DFT results

fluorinated (-111) surface of monoclinic ZrO2 with 18.0 F atoms per nm², reaction Zr(acac)2* + F* + Sn(acac)2(g) → Zr(acac)3* + SnF(acac)(g) at a top Zr atom (originally bonded to already come out onto the surface, 6.4 Å from its site, and has 6 F), rebuilt surface structure, A_cell = 1.33 nm² by r2SCAN+rVV10 (remark: not checked against measurements; crowded by its periodic images; includes a rearrangement of the surface; the surface has many rebuilt forms, and lower ones may exist; the surface is metastable, as it has a lower form) → energy change on ligand uptake -0.19 eV
ScF3(100) at its fivefold site, reaction Sc* + F* + Sn(acac)2(g) → Sc(acac)* + SnF(acac)(g) at a top Sc atom (originally bonded to 5 F), 1.62 nm² cell by HSE06-D3(BJ)//r2SCAN+rVV10 (remark: not checked against measurements) → energy change on ligand uptake -1.16 eV
amorphous Al2O3 with an unpassivated surface, reaction Al(acnac)* + Hacnac(g) → Al(acnac)2* + H* (on O) (acnac = 4-iminopent-2-en-2-olate) at a top Al atom (originally bonded to 3 O), cell area 1.11 nm² by HSE06-D3(BJ)//r2SCAN+rVV10 (remark: not checked against measurements; a state may be metastable; crowded by its periodic images; one patch of a glass that a learned potential made) → energy change on ligand uptake -2.01 eV
InF3(01-12), reaction InI* + F* + SiI4(g) → InI2* + SiFI3(g) at a top In atom (originally bonded to 6 F), 1.17 nm² cell by HSE06-D3(BJ)//r2SCAN+rVV10 (remark: not checked against measurements; a state may be metastable) → energy change on ligand uptake -0.58 eV